DFT results

When a neutral C vacancy (site 3 of 5) in V2WTa2C5 (R3m) (40-atom cell) is calculated with GGA-PBEsol (remark: doubtful: the cells may differ in a second way, such as a distortion that only some of them made, so their differences needn't come from the stated change), the electronic DOS in a window of about ±0.4 eV centered on the Fermi energy is 0.462 states/eV per atom.
We ran HSE on Mo substituting for Co in fluorite-type CoSi2 (Fm-3m) (1 in 8) and found that its electronic DOS in a window of about ±0.4 eV centered on the Fermi energy is 0.179 states/eV per atom.
When hexagonal Hf4SnC2Bi (P-6m2, #187) is calculated with HSE (remark: doubtful), the electronic DOS in a window of about ±0.4 eV centered on the Fermi energy is 0.323 states/eV per atom.
We ran GGA-PBEsol on a Cl_F center in cubic SrMoF6 (strontium molybdenum fluoride) (Fm-3m, #225) (site fraction 1/24) and found that its electronic DOS in a window of about ±0.4 eV centered on the Fermi energy is 0.499 states/eV per atom, its spin polarisation of the electronic states near the Fermi level is 99.97 %, its net spin magnetic moment per cell is 8 Bohr magnetons and its largest single-site spin moment (m_max) is 1.244 Bohr magnetons.